Calculated properties

Within r2SCAN meta-GGA, orthorhombic bismuth metasilicate in No. 36 is found to have a mean atomic volume of 14.0 Å3/atom.
Ta3VCo2 in Fmm2 was studied in r2SCAN meta-GGA, where its mean atomic volume equals 14.6 Å3/atom.
Within EAM (force field), tetragonal AuCu<sub>8</sub> in No. 139 is found to have a mean atomic volume of 12.3 Å3/atom.
Within MACE-MPA-0 (machine-learned potential), monoclinic Y<sub>7</sub>ScO<sub>12</sub> in No. 6 is found to have a mean atomic volume of 13.0 Å3/atom.